Compound & Symmetry & System & Method & Remark & Work function [eV] \\
\hline
Pt-Ag-Cu compound Pt$_4$AgCu$_5$ & - & (101) slab, ~8 Å slab cut parallel to {501} of the tetragonal parent structure, with Ni occupying the outermost Cu sites & r2SCAN & doubtful & 4.77 \\
Ca-Zn-Ga compound Ca$_5$Zn$_4$Ga & P4/mmm & (101) facet, d$_{slab}$ = 3.5 Å & SG4 & - & 2.98 \\
LaAuAs (lanthanum gold arsenide) & - & (11-20) slab, roughly 9 angstroms thick, using the ordered phase's crystallographic axes & WC & - & 3.83 \\
K$_2$NaCdF$_6$ (potassium sodium cadmium fluoride) & I4/m & (100) facet, d$_{slab}$ = 12.0 Å & HSE06 & - & 8.74 \\
CaRuIrSi2 & I-4m2 & (100) surface, 8.2 Å film & r2SCAN & - & 4.31 \\
Eu$_2$RuH$_6$ (europium ruthenium hydride) & Fm-3m & (110) facet, d$_{slab}$ = 5.2 Å & EV93 & - & 2.15 \\
Sr-Nb-Ir compound SrNbIr & P4/nmm & (100) facet, d$_{slab}$ = 9.1 Å & MS-PBEl & - & 3.10 \\
RuCoNi & C2/m & (100) surface, 10.5 Å film & PBEsol & - & 4.74 \\
Cu2Al5 & - & (101) film, about 8 Å thick, with Ni for the outermost Cu & PBEsol & - & 4.27 \\
Mg2MnI6 & - & neutral I vacancy in a sheet, 36-atom cell & vdW-DF-C09 & - & 3.71 \\
Ti5V7 & P-3m1 & (10-10) surface, 12.9 Å film & r2SCAN & - & 4.04 \\
Fe-Ir-Al compound Fe$_4$IrAl$_5$ & - & (110) slab, approx. thickness 8 Å, Ga instead of the outermost Al & HSE12 & doubtful & 4.84 \\
Ta$_3$NbC$_2$N$_2$(11-20) slab & P-6m2 & d$_{slab}$ = 7.4 Å & N12 & - & 3.93 \\
Fe-Co compound Fe$_3$Co$_4$ & - & (001) slab, thickness ≈ 10 Å, indexed as {100} in the underlying cubic cell, Mn substituted for the outermost Co & WC & - & 3.41 \\
BaAuAl$_2$Ge (barium gold aluminum germanide) & I4mm & (100) facet, d$_{slab}$ = 8.9 Å & r²SCAN+SOC & - & 3.47 \\
LaY$_5$Sb$_6$ (lanthanum yttrium antimonide) & C2/m & (010) facet, d$_{slab}$ = 13.1 Å & HSE06 & - & 4.04 \\
Ba$_2$IrO$_4$ (barium iridium oxide) & I4/mmm & (100) facet, d$_{slab}$ = 4.0 Å & HSE06 & doubtful & 3.04 \\
In-Sn-Bi compound InSnBi & I4mm & (100) facet, d$_{slab}$ = 3.6 Å & HSEsol & - & 4.10 \\
LaPtGeSi(110) slab & P2$_1$/m & d$_{slab}$ = 9.0 Å & vdW-DF3-opt2 & - & 3.81 \\
Au-Cu-Sn compound AuCuSn$_3$ & P-1 & (010) facet, d$_{slab}$ = 13.8 Å & HSEsol & - & 4.38 \\
Y8Zn2In & C2/m & (110) surface, 9.6 Å film & PBEsol & - & 2.99 \\
Mg-In compound MgIn$_2$ & P-62m & (10-10) facet, d$_{slab}$ = 9.7 Å & SG4 & - & 3.60 \\
Hf4VN4 & I4/m & (100) surface, 3.4 Å film & r2SCAN & - & 2.72 \\
LiEuO$_2$ (lithium europium oxide) & Pnma & (100) facet, d$_{slab}$ = 11.3 Å & PBEsol & - & 4.30 \\